First-principles data

| Crystal | System | Method | Remark | Reaction energy (each species adsorbed separately) [eV] |
|---|---|---|---|---|
| the reaction SiHOC(CH3)(CHC(CH3)(O))* → acac* + SiH* on Ru(0001) | acac: acetylacetonate | optB88-vdW//rev-vdW-DF2 | not checked against measurements | 0.00 |
| Langmuir–Hinshelwood step cyclo[CCH<sub>2</sub>CH(O)CHCHCH](a) + O(a) → cyclo[CCHCH(O)CHCHCH](a) + OH(a) over Mo(110) | - | optB88-vdW//rev-vdW-DF2 | not checked against measurements | 0.88 |